rev-vdW-DF2 gives SiCl₂CH₃(ads) → SiClCH₃(ads) + Cl(ads) on Si-terminated CoSi₂(111) a Si-Cl separation at the saddle point for the dissociating bond of 2.84 Å, a magnitude of the imaginary frequency at the transition state in the rigid-slab approximation of 60 1/cm, a Q_ads^TS (Bader, net) of -0.40 e and a ZPE(TS) − ZPE(reactant state) of -0.01 eV.

rev-vdW-DF2 predicts that the reaction SiCl3CH3* → SiCl2CH3* + Cl* on Si-terminated ZrSi2(021) (axes c < a < b) (remark: DFT didn't follow the whole path) has a Si-Cl separation at the saddle point for the dissociating bond of 2.13 Å, a magnitude of the imaginary frequency at the transition state in the rigid-slab approximation of 77 1/cm, a Q_ads^TS (Bader, net) of -0.19 e and a ZPE(TS) − ZPE(reactant state) of -0.02 eV.

rev-vdW-DF2 gives SiH₃Cl(ads) → SiH₃(ads) + Cl(ads) on Si-terminated NiSi₂(111) a Si-Cl separation at the saddle point for the dissociating bond of 2.26 Å, a magnitude of the imaginary frequency at the transition state in the rigid-slab approximation of 133 1/cm, a Q_ads^TS (Bader, net) of -0.19 e and a ZPE(TS) − ZPE(reactant state) of -0.04 eV.

rev-vdW-DF2 gives the reaction SiCl3* → SiCl2* + Cl* on Cu(111) a Si-Cl separation at the saddle point for the dissociating bond of 2.68 Å, a magnitude of the imaginary frequency at the transition state in the rigid-slab approximation of 87 1/cm, a Q_ads^TS (Bader, net) of -0.35 e and a ZPE(TS) − ZPE(reactant state) of -0.02 eV.

rev-vdW-DF2 predicts that SiCl₄* → SiCl₃* + Cl* on the Si-terminated tetragonal MoSi₂(112) surface has a Si-Cl separation at the saddle point for the dissociating bond of 2.16 Å, a magnitude of the imaginary frequency at the transition state in the rigid-slab approximation of 148 1/cm, a Q_ads^TS (Bader, net) of -0.30 e and a ZPE(TS) − ZPE(reactant state) of -0.03 eV.

rev-vdW-DF2 gives the reaction SiCl* + H* → HCl* + Si* on Si-terminated Mo5Si3(110) a Si-Cl separation at the saddle point for the dissociating bond of 2.66 Å, a Cl-H separation at the saddle point for the nascent bond of 1.50 Å, a magnitude of the imaginary frequency at the transition state in the rigid-slab approximation of 423 1/cm, a Q_ads^TS (Bader, net) of -0.12 e and a ZPE(TS) − ZPE(reactant state) of -0.12 eV.

rev-vdW-DF2 gives the reaction SiCl2F2* → SiClF2* + Cl* on Si-terminated NbSi2(10-12) a Si-Cl separation at the saddle point for the dissociating bond of 2.15 Å, a magnitude of the imaginary frequency at the transition state in the rigid-slab approximation of 74 1/cm, a Q_ads^TS (Bader, net) of -0.27 e and a ZPE(TS) − ZPE(reactant state) of -0.02 eV.

rev-vdW-DF2 gives the surface reaction SiCl(ads) → Cl(ads) + Si(ads) on Co(0001) a Si-Cl separation at the saddle point for the dissociating bond of 2.42 Å, a magnitude of the imaginary frequency at the transition state in the rigid-slab approximation of 68 1/cm, a Q_ads^TS (Bader, net) of -0.02 e and a ZPE(TS) − ZPE(reactant state) of -0.02 eV.